DFT results

According to DFT-PBEsol, a single copper adatom on copper (111) with manganese on a quarter of the top-layer lattice sites (remark: the added element's arrangement is assumed) has a shortest distance to an Cu atom at the transition state of the lowest-barrier hop of 2.28 Å, a height above the topmost atom of the clean surface at the saddle point of the lowest-barrier hop of 1.74 Å, a net atomic charge from Bader analysis at the saddle of the easiest hop of -0.02 e and a size of the adatom's Hirshfeld spin moment at the activated state of the easiest hop of 0.12 Bohr magnetons.